DFT results

Pt2AuCu (space group R-3m), (11-20) surface, 12.4 Å film
functional: DFT (r2SCAN)
surface energy γ: 1.85 J/m^2

(100)-oriented Y3Ir surface (space group Pnma, No. 62), 10.7 Å thick film
functional: DFT (r2SCAN)
surface energy γ: 1.32 J/m^2

Ca2Ge3O8 (space group C2/m), (110) surface, 5.1 Å film
functional: r2SCAN+D3(BJ)-ATM
surface energy γ: 1.02 J/m^2

(10-10)-oriented ScHf2N3 surface (space group P-3m1, No. 164), 11.0 Å thick film
functional: r2SCAN+SOC
remark: doubtful: it includes the strain energy of another functional's geometry
surface energy γ: 3.06 J/m^2

(001)-oriented NaRuPb2O6 surface (space group P2_1/c, No. 14), 4.0 Å thick film
functional: SevenNet-l3i5 (machine-learned potential)
surface energy γ: 0.48 J/m^2

(110)-oriented CaYIr surface (space group F-43m, No. 216), 21.4 Å thick film
functional: DFT-PBEsol
surface energy γ: 0.99 J/m^2

(001)-oriented YGaF6 surface (space group Fm-3m, No. 225), 8.1 Å thick film
functional: HISS
remark: doubtful: it includes the strain energy of another functional's geometry
surface energy γ: 0.68 J/m^2

(11-20)-oriented BaSrPt2Ga2 surface (space group P-3m1, No. 164), 10.9 Å thick film
functional: r2SCAN+SOC
remark: doubtful: it includes the strain energy of another functional's geometry
surface energy γ: 0.87 J/m^2